Simulation summary

1. Al2SiS in I-42d, tetragonal: GGA-PBEsol (remark: without LO-TO splitting) top zone-centre optical mode 465 1/cm
2. BaLa2Se3 in P-3m1, trigonal: HSE (remark: doubtful: it includes the strain energy of another functional's geometry) formation enthalpy -2.22 eV/atom
3. IrPt3Ge4 in Pm, neutral Ir-on-Pt antisite (site 2 of 3), 32-atom cell, from the pure elements: mBEEF (remark: doubtful: it includes the strain energy of another functional's geometry) defect formation enthalpy ΔHf 0.37 eV
4. Co3NiSe8 in C2/m, monoclinic: DFT-LDA density of electronic states g(E) within roughly 0.4 eV on either side of the Fermi level 0.690 states/eV per atom
5. BaRhIrSn2 (100) in P4/nmm, tetragonal, t_film = 9.2 Å: GGA-PBEsol E_vac − EF 3.70 eV
6. BSeS in P-1, triclinic: DFT-LDA volume 20.6 A^3/atom
7. TiAl2 (010) in Pmmn, orthorhombic, t_film = 9.4 Å: WC density of electronic states g(E) within roughly 0.2 eV on either side of the Fermi level 0.824 states/eV per atom
8. YV2Pd9 in P4/mmm, tetragonal: optPBE-vdW density of electronic states g(E) within roughly 0.4 eV on either side of the Fermi level 0.797 states/eV per atom, spin polarisation near the Fermi level 63.21 %, highest spin magnetic moment among all atomic sites 1.105 μB
9. WPd3 (100) in Pmmn, orthorhombic, t_film = 9.0 Å: rev-vdW-DF2 E_vac − EF 5.17 eV
10. Ca3RhGa3Ge2 in P-62m, (10-10) surface, 11.9 Å film: r²SCAN E_surf 0.95 J/m²
11. Rb2TiBr4I2 in C2/m, monoclinic: HSE theoretical band gap 2.34 eV
12. D024 TiPt3 in P63/mmc, (0001) surface, 11.2 Å film: MEAM (force field) E_surf 2.21 J/m²